First-principles data

Crystal	Case	Method	Remark	Result
freestanding HfO2 membrane with (011) faces and 8 cation layers, derived from the polar oIII polymorph (Pca2_1)	polarization axis c, -3% applied biaxial strain, 1 OH⁻ bound to the positively poled surface and as many H⁺ to the negatively poled one per 35 Å² cell	r²SCAN+rVV10	not checked against measurements; it may have no barrier to the lower form; only metastable	cation interlayer relaxation Δd_1,2 vs. bulk (counted from the P+ surface) -20.7 %; cation interlayer relaxation Δd_2,3 vs. bulk (counted from the P+ surface) 9.4 %; cation interlayer relaxation Δd_3,4 vs. bulk (counted from the P+ surface) -2.4 %; cation interlayer relaxation Δd_4,5 vs. bulk (counted from the P+ surface) 1.5 %; cation interlayer relaxation Δd_5,6 vs. bulk (counted from the P+ surface) -1.4 %; cation interlayer relaxation Δd_6,7 vs. bulk (counted from the P+ surface) 3.4 %
a free-standing (110) film of 8 cation layers cut from monoclinic (P21/c) ZrO2	at +1.5% biaxial strain, bare	r²SCAN+rVV10	this method missed its lab check	percentage change from bulk in the separation of cation layers 1 and 2 (labelled from the surface inwards, mean of upper and lower faces) -17.7 %; percentage change from bulk in the separation of cation layers 2 and 3 (labelled from the surface inwards, mean of upper and lower faces) 7.7 %; percentage change from bulk in the separation of cation layers 3 and 4 (labelled from the surface inwards, mean of upper and lower faces) -5.8 %; percentage change from bulk in the separation of cation layers 4 and 5 (labelled from the surface inwards, mean of upper and lower faces) 3.3 %
vacuum-separated Hf0.5Zr0.5O2 (001) slab containing 4 cation layers and constructed from the monoclinic structure (space group P21/c)	plane-by-plane Hf/Zr ordering, uncovered surfaces	r²SCAN+rVV10	this method missed its lab check	bulk-referenced out-of-plane strain between cation planes 1 and 2 (labeled from the higher-vacuum-level side) 2.1 %; bulk-referenced out-of-plane strain between cation planes 2 and 3 (labeled from the higher-vacuum-level side) 2.1 %; bulk-referenced out-of-plane strain between cation planes 3 and 4 (labeled from the higher-vacuum-level side) 2.0 %